## beta-Si3N4, yttrium dopant on a silicon site, charge -2, spin 1/2, about Cs symmetry, nucleus: Si with 4 N at 1.72 to 1.73 Å, 7.54 Å from the atom with the most spin
DD-PBE0 on HSE06 geometries results
remark: this charge is never the stable one; the isotropic part lacks core polarization
isotropic ²⁹Si hyperfine coupling a: -10.0 MHz
axial ²⁹Si hyperfine coupling b (A∥ = a + 2b): -0.55 MHz

## Zn(C2H5)2* + WCl5* → Zn(C2H5)2Cl* + WCl4* on W(110)
harmonic transition-state theory on optB88-vdW//rev-vdW-DF2 results
remark: the same calculation in rev-vdW-DF2 missed its lab check on barriers; only an estimate, as no saddle converged
log10 of the forward rate constant in s⁻¹ (200 °C, per site at unit coverages): 6.1
log10 of the forward rate constant in s⁻¹ (300 °C, per site at unit coverages): 7.5
log10 of the forward rate constant in s⁻¹ (400 °C, per site at unit coverages): 8.5

## clean Mo(110) surface, band of the W-C stretch of C bonded to O and W (mixed with the skeletal bend at C bonded to O and W; 2 modes per cell) at the reacting site after the step W(CO)6 → W(CO)5* + CO*, lateral cell size 1.1 nm²
r2SCAN+rVV10 results
remark: not checked against measurements; the product may have lower forms
infrared intensity (per cell, field normal to the surface): 16 km/mol

## Si3H8* → SiH3SiHSiH3* + H* on Ni/Si-terminated NiSi(111) with 1.9 (Cp) per nm² already adsorbed, simulation cell of 1.54 nm² in the surface plane
rev-vdW-DF2 results
remark: not checked against measurements
reaction energy (each species adsorbed separately): -1.39 eV

## HfO2, Hf PKA, monoclinic baddeleyite, a < b < c, β = 99°, bonded to 7 O, 192-atom supercell at 0 K, recoil along [-1 0.71 -0.52], 22° from pointing at a bonded neighbour, impact parameter 0.8 Å to the O atom 4.9 Å ahead, single trajectory at 32.6 eV recoil energy
PBEsol on r2SCAN geometries results
remark: not checked against measurements
potential energy over the perfect crystal's (at the trajectory's highest frame): 22.70 eV

## amorphous In-Ga-Zn oxide (In:Ga:Zn = 4:1:1), O atom (bonded to 2 In and 1 Ga; 3.18 Å from the defect) at an O vacancy (charge 0; the missing O was bonded to 4 In; nearest metals In at 2.0 Å, In at 2.1 Å, In at 2.5 Å, In at 2.7 Å and Ga at 3.4 Å)
r2SCAN meta-GGA results
remark: such values missed their lab check; a learned potential made the glass
quadrupole coupling C_Q of ¹⁷O: 5.43 MHz
field-gradient asymmetry η: 0.19

## 3C-SiC (space group F-43m), Na on C's site, charge +2, 1 unpaired electron, Na relaxed off the site, no free-carrier scattering
HSE06 (partly with r2SCAN force constants) + T-matrix and Boltzmann transport results
remark: the same calculation in r2SCAN missed its lab check on dopants that give free carriers; the defect's scattering is probably a little low; leaves out scattering by the defect's spin or reorientation; rough, as it's largely extrapolated to long waves; from a small supercell, whose images affect the defect strongly; rough, as an atom is too loosely held to be harmonic
lattice thermal conductivity at 300 K (1e21 defects/cm³): 56.6 W/(m K)

## amorphous Ga-Zn oxide (Ga:Zn = 1:2), O atom (bonded to 2 Ga and 1 Zn; 3.10 Å from the defect) at an O vacancy (charge 0; the missing O was bonded to 3 Ga and 1 Zn; nearest metals Ga at 1.6 Å, Ga at 1.7 Å, Ga at 2.1 Å, Zn at 2.4 Å and Ga at 3.1 Å)
r2SCAN meta-GGA results
remark: such values missed their lab check; a learned potential made the glass
quadrupole coupling C_Q of ¹⁷O: 4.68 MHz
field-gradient asymmetry η: 0.46

## the gas-phase dissociation LaCl2(NEtMe) → LaCl2 + NEtMe
CCSD(T)//ωB97X-D3(BJ) results
remark: not checked against measurements
bond dissociation energy at 0 K: 3.88 eV

## cubic BAs (space group F-43m, No. 216), beryllium–vacancy defect pair (Be_B–Vac_B), most stable geometry for each charge state
HSEsol results
remark: the spin is unsure; the pair may not be bound; not checked against measurements
lowest principal value of the elastic dipole (positive if it expands the crystal) (charge -2, Fermi level at the valence band top): -16.8 eV
middle principal value of the elastic dipole (positive if it expands the crystal) (charge -2, Fermi level at the valence band top): 9.5 eV
highest principal value of the elastic dipole (positive if it expands the crystal) (charge -2, Fermi level at the valence band top): 10.4 eV

## bare GaN(10-10), B atom (in B2H6; bonded to 4 H) of reacted B2H6 (rearranged), coverage 1.01 per nm²
PBEsol ΔSCF on r2SCAN+rVV10 geometries results
remark: not checked against measurements; other products may be lower
core-level B 1s binding-energy shift (relative to B bonded to 4 H and B in gaseous B2H6): -2.82 eV

## the reaction MoH2(Cp)* → MoH(Cp)* + H* on Mo/Si-terminated tetragonal MoSi2(110)
harmonic transition-state theory on rev-vdW-DF2 results
remark: this method missed its lab check on barriers
log10 of the forward rate constant in s⁻¹ (200 °C): 9.6
log10 of the forward rate constant in s⁻¹ (300 °C): 10.2
log10 of the forward rate constant in s⁻¹ (400 °C): 10.7
log10 of the backward rate constant in s⁻¹ (300 °C, per site at unit coverages): 8.2

## homogeneous gas reaction in which BBr3 and AlI3 swap ligands to yield BBr2I and AlBrI2
CCSD(T)//ωB97X-D3(BJ) results
remark: not checked against measurements; its basis overbinds saddles with such heavy atoms, so the barrier is probably too low
transition-state enthalpy at 298 K (relative to the separated reactants, singlet path, step 2 of 2): -17.5 kJ/mol

## α-cristobalite SiO2(101) with OSiMe3 and OH coverages of 2.4 and 2.4 nm⁻², C atom (in a molecule with no bond to the surface; bonded to H and 2 C; one of 5 alike) of intact adsorbed benzaldehyde, surface concentration Γ = 0.61 nm⁻²
HSE06 ΔSCF on r2SCAN+rVV10 geometries results
remark: its lab check passed, but had no case like this; one of several forms of this termination; at best metastable, as a reacted form is lower
core-level C 1s binding energy (from the vacuum level of the adsorbate-free surface, calibrated to one measured line): 290.26 eV

## cubic Y2O3, indium–vacancy defect pair (In_Y–Vac_Y), most stable configuration on the diffusion path
r2SCAN meta-GGA results
remark: a rival form or path lies close; an unsure charge correction; not checked against measurements
relaxation volume (charge -3, Fermi level at the valence band top): 9.4 Å³
relaxation volume (charge -3, Fermi level at the conduction band bottom): -3.7 Å³

## elementary step Al(CH3)3* → Al(CH3)2* + CH3* over the Al/Co termination of CoAl(110) after deposition of 14.3 Al atoms per nm², simulation cell of 0.91 nm² in the surface plane
harmonic transition-state theory on optB88-vdW//rev-vdW-DF2 results
remark: the same calculation in rev-vdW-DF2 missed its lab check on clean surfaces' barriers; an adsorbed state may be short-lived; no saddle, as the path falls straight to the products; DFT didn't follow the whole path
log10 of the backward rate constant in s⁻¹ (300 °C, per site at unit coverages): 8.7

## Ge(111) with a monolayer of H (one on each outermost Ge atom), etch step (*Ge)GeH3 + *Ge-H → *Ge + *Ge + GeH4(g) (GeH4 leaving, with a neighbour's H; once the site has reacted with 2 H2), periodic slab with a lateral area of 1.25 nm²
transition-state theory on rev-vdW-DF2//r2SCAN+rVV10 results
remark: r2SCAN+rVV10 missed its lab check on barriers
log10 of the rate constant of crossing the barrier in s⁻¹ (25 °C): -1.1
log10 of the rate constant of crossing the barrier in s⁻¹ (250 °C): 5.3
log10 of the rate constant of crossing the barrier in s⁻¹ (600 °C): 8.7

## Zn2SnO4 (space group P4122), K on Sn's site
r2SCAN meta-GGA results
remark: the spin is unsure
unpaired electrons (charge 0): 1
unpaired electrons (charge -1): 0.0
unpaired electrons (charge -2): 1
unpaired electrons (charge -3): 0.0

## isolated Al adatom at the B-type step (triangular microfacet) on Hf(0001)
transition-state theory on PBEsol results
remark: the same calculation in r2SCAN+rVV10 missed its lab check on barriers
rate per path of hopping along the step's foot (25 °C): 1.5e+06 s⁻¹
rate per path of hopping along the step's foot (100 °C): 3e+07 s⁻¹
rate per path of hopping along the step's foot (250 °C): 8.6e+08 s⁻¹
rate per path of hopping along the step's foot (400 °C): 5.6e+09 s⁻¹

## aqueous [Te(PO4)(OH)5]²⁻, octahedral, singlet, ligand bound by 1 phosphoryl O; ligand, in any protonation state: phosphate
B3LYP-D4/C-PCM with no outer waters results
bond length from Te to the ligand's phosphoryl O: 1.976 Å
shortest bond length from Te to hydroxide: 1.958 Å
longest bond length from Te to hydroxide: 1.986 Å

## bixbyite In2O3 (space group Ia-3, No. 206), nitrogen–titanium defect pair (N_O–Ti_In), charge +2, C1 symmetry, local vibrational mode: the highest of 2, mainly a stretch of O-N
r2SCAN meta-GGA results
remark: its lab check passed, but had no case like this
harmonic wavenumber: 800 cm-1
harmonic wavenumber (¹⁵N in place of ¹⁴N at the defect's N): 785 cm-1
harmonic wavenumber (¹⁸O in place of ¹⁶O at an O 1.51 Å from the defect's N): 783 cm-1

## amorphous oxide of In and Ga in the atomic ratio 1:1, Ga atom (bonded to 4 O; 2.51 Å from the defect) at an O vacancy (charge +2; the missing O was bonded to 3 In and 1 Ga; nearest metals In at 2.4 Å, In at 2.4 Å, Ga at 2.5 Å, In at 2.6 Å and Ga at 3.1 Å)
LAK on r2SCAN geometries results
remark: such values missed their lab check; a learned potential made the glass; includes a lasting rearrangement of the glass
quadrupole coupling C_Q of ⁷¹Ga: -13.4 MHz

## B1 PbSe, carbon dopant on a lead site
G0W0@r2SCAN + r2SCAN+rVV10 relaxation energies results
remark: a lower state may be missing; spin-orbit coupling matters here, and is left out; not converged with the cell's size; not checked against measurements
transition level above valence band (+2/+1): 0.73 eV

## AlN, scandium–nitrogen defect pair (Sc_Al–N_i), charge +2, spin 1/2, about Cs symmetry, nucleus: N with 4 Al at 1.83 to 1.91 Å, 2.91 Å from the atom with the most spin, mean of 2 alike
HSE06 hybrid DFT results
isotropic ¹⁴N hyperfine coupling a: 2.11 MHz
axial ¹⁴N hyperfine coupling b (A∥ = a + 2b): 0.66 MHz
quadrupole coupling eQVzz/h of ¹⁴N: 0.29 MHz
field-gradient asymmetry η: 0.76
net spin on the atom (in its Voronoi cell): 0.010 electrons
net s spin on the atom (in its PAW sphere): 0.001 electrons

## hydroxylated β-Ga2O3(010) surface with 5.8 terminal and 5.8 bridging OH groups per nm², Cl atom (in Cl3Zr; bonded to Zr; one of 2 alike) of the adsorbed product of the step O-H* + ZrCl4 → O-ZrCl3* + HCl, surface concentration Γ = 0.73 nm⁻²
PBEsol ΔSCF on r2SCAN+rVV10 geometries results
remark: its lab check passed, but had no case like this; the product may have lower forms
core-level Cl 2p3/2 binding energy (from the vacuum level of the adsorbate-free surface, calibrated to one measured line): 203.27 eV

## SiF4 adsorbed on Ru/Si-terminated CsCl-type RuSi(110) precovered with 14.4 Si per nm², simulation cell of 0.97 nm² in the surface plane
optB88-vdW//rev-vdW-DF2 results
remark: the same calculation in rev-vdW-DF2 missed its lab check on clean surfaces
adsorption energy (negative if bound): -0.30 eV
change in adsorption energy from the clean surface (positive if weaker): -0.02 eV

## the reactant complex of the gas-phase ligand exchange Ti(N(CH3)2)3Cp + Zn(C2H5)2 → Ti(N(CH3)2)2(C2H5)Cp + Zn(N(CH3)2)(C2H5), singlet
ωB97X-D3(BJ) results
entropy at 298 K and 1 bar relative to the separated reactants: -226.5 J/(mol K)
N-Zn distance (additional bond between the two reactants): 2.37 Å
N-Zn Mayer bond order (additional bond between the two reactants): 0.13
total Hirshfeld charge on the first reactant's atoms: 0.24 e

## SiH3N(CH3)2 adsorbed on Si-terminated C54-TiSi2(111) precovered with 3.9 (Cp) per nm², 1.82 nm² cell
RPBE//rev-vdW-DF2 results
remark: the same calculation in rev-vdW-DF2 missed its lab check on clean surfaces; it may split as it lands; an adsorbed state may be short-lived; the layer has a lower arrangement that the search missed; the clean surface's cell may differ in width; it binds differently on the clean surface
change in adsorption energy from the clean surface (positive if weaker): 0.22 eV

## zinc-blende AlP (space group F-43m), interstitial Mg, charge +2, no free-carrier scattering
PBEsol (partly with r2SCAN force constants) + T-matrix and Boltzmann transport results
remark: the same calculation in r2SCAN missed its lab check on dopants that give free carriers; the defect's scattering is probably a little low
threshold defect concentration (lowering the lattice thermal conductivity at 300 K by 10%): 1.5e+19 cm⁻³
threshold defect concentration (lowering the lattice thermal conductivity at 300 K by 50%): 2.5e+20 cm⁻³

## amorphous oxide of In and Zn in the atomic ratio 2:1, O atom (bonded to 4 In; 2.56 Å from the defect) at interstitial H (charge -1; as H on metal; nearest metals In at 1.8 Å, In at 1.9 Å, Zn at 2.9 Å, In at 3.0 Å and In at 3.2 Å)
r2SCAN meta-GGA results
remark: such values missed their lab check; a learned potential made the glass; usually not the lowest form at this charge
quadrupole coupling C_Q of ¹⁷O: -2.64 MHz
field-gradient asymmetry η: 0.75

## AlH(CH3)2(a) → Al(CH3)2(a) + H(a) on the Al-terminated (100) face of NiAl
r2SCAN+rVV10//rev-vdW-DF2 results
remark: the same calculation in rev-vdW-DF2 missed its lab check
activation barrier from the adsorbed reactant: 0.52 eV
energy of the transition state relative to the gas-phase reactant: -1.92 eV

## ZrO2 in the polar orthorhombic Pca2_1 structure with La replacing 6.25% of the cations and O vacancies on 1.56% (compensating) and 3.12% (uncompensated) of the O sites, zero stress, one Zr30La2O61 SQS supercell, coherent switching, oxygen moving across the cation planes, Pbcm pathway
r2SCAN+rVV10 results
remark: not checked against measurements; an electronic state is unsure
energy of the reversed state relative to the start, with the dopants left in place: 5.4 meV per formula unit
spontaneous polarization (half the charge switched along c): 69.1 μC/cm²